* WMoS2Se2 in Pmn21, Nb substituting for W, 1 in 4: DFT (PBEsol) (remark: doubtful: it includes the strain energy of another functional's geometry) substitution energy -0.68 eV
* orthorhombic CdHg$_3$Se$_4$ in Pmn2$_1$, Te$_\text{Se}$ (site 1 of 3), 1 out of 16: HSE06 hybrid DFT (remark: doubtful: it includes the strain energy of another functional's geometry) substitution energy 0.22 eV
* Sb4Te3 in R-3m, Mg substituting for Sb (6-fold site), 1 in 16: WC substitution energy -1.48 eV
* La4MnOS6 in P63mc, F substituting for O, 1 in 4: HSE06 hybrid DFT (remark: not the ground state) substitution energy 1.14 eV
* double perovskite Sr$_2$AlTaO$_6$ in Fm$\bar{3}$m, Te$_\text{Ta}$, 1 out of 4: r2SCAN meta-GGA substitution energy 8.82 eV
* D022 TaAl$_3$, As$_\text{Al}$ (site 2 of 2), 1 out of 27: HSE06 hybrid DFT substitution energy 1.43 eV
* cubic Ba$_2$ZrSnO$_6$ in Fm$\bar{3}$m, Bi$_\text{Sn}$, 1 out of 4: r2SCAN meta-GGA substitution energy 3.58 eV
* C15 TiCo$_2$ in Fd$\bar{3}$m, Cd$_\text{Ti}$, 1 out of 8: LDA+SOC (remark: doubtful: it includes the strain energy of another functional's geometry) substitution energy 1.50 eV